DFT (LDA) gives AgInCr4Se8 (F-43m) (-2.25% biaxial strain in the (111) plane) a computed band gap of 0.00 eV.
DFT (LDA) predicts that V2TaMoO8 (Cmmm, #65) has a computed band gap of 0.00 eV.
SevenNet-l3i5 (machine-learned potential) gives YSc3AlInAs6 (Pmm2, #25) a bulk modulus of 75 GPa.
DFT (LDA) predicts that HgZnPI (Pmm2, #25) ((001) in-plane biaxial strain of -2%) has an electron effective mass of 0.15 m_e.
MACE-MPA-0 (machine-learned potential) predicts that IrCoAl2 (Fm-3m, #225) (uniaxially strained by -1% along [111]) has a volume of 12.8 Å³/atom.
DFT (PBEsol) gives YScHf2O7 (C2) a lattice constant a of 6.733 Å, a lattice constant b of 9.107 Å, a lattice constant c of 5.461 Å, a density of 6.053 g/cm³, a mean distance to the nearest neighbour of 1.995 Å and a β of the conventional cell of 98.97 °.
DFT (PBE) predicts that SrNi3Ge2 (P63/mmc) has a volume of 16.9 Å³/atom.
DFT (r2SCAN) predicts that ordered W0.5Mo0.5N (P6_3/mmc, #194) has a density of states within about 0.2 eV of the Fermi level of 0.313 states/eV per atom.
DFT (PBE) gives Li4AgF5 (R-3m) an electron effective mass of 1.63 m_e.
rev-vdW-DF2 predicts that Pb4SOSeTe (Pm) (remark: doubtful) has an electron effective mass of 0.39 m_e.
PET-MAD-S 1.6 (machine-learned potential) predicts that MgZnO2 (P-3m1) has a volume of 9.5 Å³/atom.
DFT (PBE) gives ordered Si0.5Ge0.5 (I-4m2, #119) a density of states within about 0.2 eV of the Fermi level of 0.374 states/eV per atom and a mean Fermi velocity of 12.93 10⁵ m/s.